[RPBE] CrAuTe2 in P-3m1 (remark: not the ground state): net magnetic moment = 0.8 μB per atom
[DFT-PBE] FeBr2, two-dimensional structure, constrained to the CuBr2 lattice: spin polarisation near the Fermi level = -98.75 %, largest spin moment on one atom = 3.444 μB
[DFT-PBEsol] MnCe2N2Cl2 in I4/mmm, under uniaxial strain of +3% in the [001] direction (remark: doubtful): net magnetic moment = 0.2 μB per atom
[DFT-PBE] Ge2SSe, two-dimensional structure, biaxial in-plane strain ε = +2.4%: ionization potential = 5.0 eV
[DFT-r2SCAN] W4ZrN5 in I4/m: density = 13.81 g/cm³, mean distance to the nearest neighbour = 2.107 Å, lattice constant a = 6.970 Å, lattice constant c = 4.439 Å, mean distance from the W site to its 6 nearest neighbours = 2.240 Å
[AM05] Al6N5P in P3m1, constrained to the Ga6N5P lattice: density of states within about 0.4 eV of the Fermi level = 0.067 states/eV per atom
[DFT-r2SCAN] MnRu2Sr6O12 in C2/m: net magnetic moment = 0.4 μB per atom
[r2SCAN+D3(BJ)] Zn2CdTe3 in P3m1: volume = 30 Å³ per atom
[DFT-PBEsol] Al2VBiO6 in R3: density of states within about 0.2 eV of the Fermi level = 0.528 states/eV per atom, spin polarisation near the Fermi level = 100 %, largest spin moment on one atom = 1.790 μB
[DFT-r2SCAN] WHfO4 in Cmmm, -3% strain along the [001] axis, no transverse cell relaxation: density of states within about 0.2 eV of the Fermi level = 0.616 states/eV per atom, energy relative to the unstrained cell = 12.28 meV/atom, uniaxial stress, positive in tension = -11.44 GPa
[LDA (VWN)] Sc2MgTl in Fm-3m: computed band gap = 0.0 eV
[DFT-r2SCAN] TaNbW5Mo in R3m, +1.6% biaxial strain in the (0001) plane: volume = 17 Å³ per atom
[MACE-MPA-0+D3(BJ) (machine-learned potential)] Hf3Si3N8 in R3: formation energy = -1.3 eV per atom
[DFT-PBE] Hf2GeSn in P3m1: formation energy = 0.3 eV per atom
[DFT (LDA)] SnZrBa4O8 in C2/m: lattice constant a = 13.90 Å, lattice constant b = 4.141 Å, lattice constant c = 8.232 Å, density = 6.513 g/cm³, mean distance to the nearest neighbour = 2.223 Å, β of the conventional cell = 107.2 °
[PBE+D3(BJ)] LiAsO2 in P3m1: density = 3.647 g/cm³, mean distance to the nearest neighbour = 1.930 Å, lattice constant a = 3.623 Å, lattice constant c = 4.559 Å, mean distance from the As site to its 4 nearest neighbours = 2.012 Å
[DFT-PBEsol] Al2Cu3ScO6 in C2/m (remark: doubtful): hole mass (harmonic mean over directions) = 3.541 m_e
[DFT-PBE] La2S2Te in P-3m1: density = 5.121 g/cm³, mean distance to the nearest neighbour = 2.959 Å, lattice constant a = 4.740 Å, lattice constant c = 7.826 Å, mean distance from the La site to its 4 nearest neighbours = 2.852 Å
[DFT-PBE] ZnO in P6_3mc: volume = 12 Å³ per atom
[DFT-r2SCAN] Hf5Sr in P2/m: lattice constant a = 6.122 Å, lattice constant b = 3.180 Å, lattice constant c = 7.812 Å, density = 10.76 g/cm³, mean distance to the nearest neighbour = 3.055 Å, β of the conventional cell = 96.14 °
[TPSS] BaO in P4/nmm (remark: doubtful: it includes the strain energy of another functional's geometry): energy relative to the rocksalt structure = 107.6 meV/atom
[DFT-PBE] TiZrBa2O6 in P4mm, input geometry with Cm symmetry (remark: doubtful: it includes the strain energy of another functional's geometry): formation energy = -3.2 eV per atom
[DFT-PBE] PtNi2Cu5 in Pm, under 6 GPa: density of states within about 0.2 eV of the Fermi level = 0.671 states/eV per atom
[HSE06@PBE] BiZrBaNaO6 in F-43m, biaxially strained by -1.2% in the (001) plane: computed band gap = 3.0 eV
[MACE-MPA-0 (machine-learned potential)] SrTaNb2O6 in Amm2: bulk modulus = 139 GPa
[vdW-DF-cx] Zr3CN2 in C2/m, C2/m site ordering, fraction of unlike pairs = 44%: formation energy = -1.9 eV per atom
[DFT-PBE] Sn2Pb2SeSTe2 in Pm: shortest distance from Pb to its first shell of neighbours = 2.900 Å, longest distance from Pb to its first shell of neighbours = 3.427 Å
[DFT (LDA)] half-Heusler BiCoZr, biaxially strained by +4.5% in the (110) plane: hole mass (harmonic mean over directions) = 0.338 m_e
[HSEsol] ZrPb2GeO6 in I4mm, Amm2 site ordering, fraction of unlike pairs = 100%: computed band gap = 3.6 eV
[DFT-PBE] Co3Ir in R-3m: formation energy = 0.1 eV per atom
[PBE+D3(BJ)] Mo3SnS8 in Pmm2, +1.2% biaxial strain in the (010) plane: energy relative to the unstrained cell = 3.368 meV/atom, mean in-plane stress, positive in tension = 2.510 GPa
[PET-MAD-S 1.6 (machine-learned potential)] Sn4PbSe5 in I4/mmm, biaxially strained by -0.8% in the (001) plane: volume = 27 Å³ per atom